According to TASK, a vacancy on the Ga site near the interface of HfO<sub>2</sub> and GaN (0001) (0.9 Å into the GaN from interface 1 (Ga-face (0001) GaN against HfO<sub>2</sub>), site bonded to 3 N + 1 O) (remark: one site in one model; includes a wider rearrangement of the stack; the same calculation in HSE06 missed its lab check) has a disproportionation energy U_eff for 2 D^q → D^(q+1) + D^(q−1), q = -1 of 0.62 eV.
According to HSE06, a near-interfacial V_O center in the SiO<sub>2</sub> (amorphous)/β-Ga<sub>2</sub>O<sub>3</sub>(-201) stack (0.9 Å into β-Ga<sub>2</sub>O<sub>3</sub> from interface 2, site bonded to 3 Ga) (remark: one site in one model; not converged with the cell's size; this method missed its lab check) has a disproportionation energy U_eff for 2 D^q → D^(q+1) + D^(q−1), q = +1 of -0.99 eV.